First-principles data

compound & symmetry & system & method & remark & result \\
\hline
α-quartz SiO2(10-10) with 7.6 vicinal silanols per nm², after adsorbing 0.8 HCl per nm² & - & 1.31 nm² cell & r²SCAN+rVV10 & - & highest occupied level of the slab's upper half (relative to vacuum) -8.46 eV; lowest unoccupied level of the slab's upper half (relative to vacuum) -1.69 eV \\
polar orthorhombic (Pca21) ZrO2 with N on 3.12% of the anion sites and Cl on 3.12% of the anion sites & - & stress-free, Zr32O60N2Cl2 cell, uniform polarization reversal with oxygen crossing the cation planes, through Pbcm & HSE06 on r²SCAN+rVV10 geometries & not checked against measurements & switching barrier 136.2 meV per formula unit \\
amorphous indium gallium oxide with an atomic In:Ga ratio of 2:1 & - & O atom (of those within 4 Å) whose 1s level changes most at an O vacancy holding one H (charge +1) & LAK ΔSCF on r²SCAN geometries & not checked against measurements; a learned potential made the glass; without the cell's charged background, about 0.2 eV higher per unit of positive charge; some sites aren't minima in HSE06; some sites include a lasting rearrangement of the glass & core-level O 1s binding-energy shift (relative to its element's mean in the defect-free film, mean over the 3 sites where it's bonded to 4 In) 0.28 eV \\
solid Au(CNtBu)(CF3) (CF3 has SMILES F[C-](F)F) & - & molecular solid, space group P21/c, 8 f.u. per primitive cell, ordered approximation to the disordered crystal & rev-vdW-DF2 & this method missed its lab check on differences between like compounds; melting and decomposition are ignored; this method overstates metal-organics' vapor pressures, on average over tenfold; a very soft mode may overstate the entropy and pressure; this functional's sublimation energies depend on the pseudopotentials & log10 of the vapor pressure in Pa (25 °C) -2.6; log10 of the vapor pressure in Pa (75 °C) 0.0; log10 of the vapor pressure in Pa (125 °C) 1.9; log10 of the vapor pressure in Pa (175 °C) 3.3; sublimation temperature at a vapor pressure of 1 Torr 406 K \\
breakdown of Al(CH$_3$)$_3$* into Al(CH$_3$)$_2$* and CH$_3$* on an Mo(110) surface carrying a preadsorbed Cl layer of 8.0 atoms per nm² & - & cell cross-section 1.12 nm^2 & optB88-vdW//rev-vdW-DF2 & the same calculation in rev-vdW-DF2 missed its lab check on clean surfaces' barriers; the saddle has no imaginary mode on a rigid slab; the layer rearranges into a higher form than its reference, and a lower one may exist & activation barrier from the adsorbed reactant 1.03 eV; energy of the transition state relative to the gas-phase reactant 0.38 eV \\
gaseous GaMe3 & - & name: trimethylgallium (TMGa) & binary-encounter-Bethe (BEB) theory on G0W0 levels//ωB97X-D3(BJ) & not checked against measurements & electron energy at the peak of the ionization cross section 72 eV \\
In$_2$O$_3$(111) (bixbyite, clean surface) & - & B atom (in BCl2; bonded to 2 Cl, and to O of the surface) of reacted BCl3 (split into BCl2 (on O) and Cl (on In)), 0.56 nm⁻² coverage & r²SCAN on r²SCAN+rVV10 geometries & other products may be lower & Bader charge of B (ground state) 2.17 e; Bader charge of B (with the core hole, counting its charge) 1.16 e; adsorbate's gain of Bader electrons with the core hole (which overstates the charge transfer) 0.57 \\
HfO$_2$ on In$_2$O$_3$ (both amorphous) & - & Hf atom (bonded to 6 O at 2.02 to 2.23 Å; 3.3 Å from the defect's centre; 0.6 Å into the amorphous HfO2 from the interface) at an O vacancy with added N (charge +5; 1.6 Å into the amorphous In2O3 from the interface) in a stack & PBEsol ΔSCF on HSE06 geometries & atoms' shifts narrowly missed their lab check; one small model of the interface; includes a wider rearrangement of the stack; atoms move off their sites; the frozen core made Hf's shifts 21% too large in test molecules & core-level Hf 4f binding-energy shift (relative to the same atom without the defect) 0.54 eV; initial-state part of the Hf 4f shift (relative to the same atom without the defect) 0.56 eV; final-state (screening) part of the Hf 4f shift (relative to the same atom without the defect) -0.02 eV \\
Cu(Zn) Σ11 (332)/[1-10] symmetric tilt grain boundary, fcc Cu host with Zn at the boundary & - & lowest-energy site, one solute atom per 1.20 nm² & r²SCAN & - & shortest Zn-Cu distance from the solute 2.52 Å; Bader charge of the Zn solute 0.27 e; Voronoi volume of the Zn solute 13.2 Å³ \\
tetragonal GeO$_2$ & - & Mn$_{\mathrm{i}}$ & r²SCAN & - & distance from the Mn atom to its nearest neighbour, O (charge +4) 1.80 Å; distance from the Mn atom to its nearest neighbour, O (charge +3) 1.80 Å; distance from the Mn atom to its nearest neighbour, O (charge +1) 1.87 Å \\
fluorinated monoclinic HfO2(-111), with 18.3 F per nm² & - & one impact of a neutral 50 eV Xe atom, incident along the normal, aimed at a point 0.1 Å from the highest Hf atom, on a line that passes 0.54 Å from F 1.8 Å above the top and 0.10 Å from Hf at the top, slab at 0 K, at the moment of the greatest force on the projectile & r²SCAN+rVV10 on r²SCAN geometries & not checked against measurements; one trajectory, not a mean & potential energy (relative to the slab at rest and the projectile far away) 18.98 eV \\
amorphous gallium zinc oxide with an atomic Ga:Zn ratio of 2:1 & - & Zn atom (bonded to 4 O; 3.43 Å from the defect) at an O vacancy (charge 0; the missing O was bonded to 3 Ga; nearest metals Ga at 1.6 Å, Ga at 1.7 Å, Zn at 3.4 Å, Zn at 3.4 Å and Ga at 3.5 Å) & LAK on r²SCAN geometries & such values missed their lab check; a learned potential made the glass; includes a lasting rearrangement of the glass & quadrupole coupling C_Q of ⁶⁷Zn -15.0 MHz \\
wurtzite GaN & P63mc & Fe on Ga's site next to Ge on Ga's site, charge 0, spin 2, about C1 symmetry, nucleus: Ga with 4 N at 1.91 to 1.96 Å, 3.19 Å from the atom with the most spin & DD-PBE0 on HSE06 geometries & the isotropic part lacks core polarization & isotropic ⁶⁹Ga hyperfine coupling a 8.85 MHz; axial ⁶⁹Ga hyperfine coupling b (A∥ = a + 2b) 0.76 MHz \\
stack of 6 WSe$_2$ monolayers in AbA CaC AbA BcB AbA BcB order & - & stacking notation starts at the bottom, capitals mark anions & rev-vdW-DF2 & not checked against measurements; sensitive to the choice of valence shells & spacing between the facing atomic planes of layers 1 and 2 (from the bottom) 3.184 Å; spacing between the facing atomic planes of layers 2 and 3 (from the bottom) 3.185 Å; spacing between the facing atomic planes of layers 3 and 4 (from the bottom) 3.184 Å; spacing between the facing atomic planes of layers 4 and 5 (from the bottom) 3.184 Å; spacing between the facing atomic planes of layers 5 and 6 (from the bottom) 3.185 Å \\
Ge(111), with one H on each top Ge atom, after adsorbing 1.6 HCl per nm² & - & reaction HCl(g) → HCl(surface, split or whole), 1.25 nm² cell & r²SCAN+rVV10 & this method missed its lab check on metals; a rebuilt layer, which a real surface needn't reach & mean reaction energy (from zero up to this coverage) -0.12 eV; mean reaction energy (from 0.8 per nm² up to this coverage) -0.26 eV \\
H$_3$PO$_4$-induced splitting of Ti(OH)$_3$-OTi(OH)$_3$ (TiO$_2$ model cluster) at its Ti–O bond under aqueous conditions & - & 1 further explicit water, [etchant] = 1 M, path with the metal binding the incoming group first & r²SCAN-D4/SMD//B3LYP-D4 & this method missed its lab check; includes the metal's uptake of water; the metal may hold too few waters; forms with a further bridge, which can be much lower, were left out & Gibbs energy of the third intermediate relative to the separated reactants (with the bond whole and a new group other than water on the metal, 25 °C) -18.5 kJ/mol; Gibbs energy of the product complex relative to the separated reactants (25 °C) -4.6 kJ/mol \\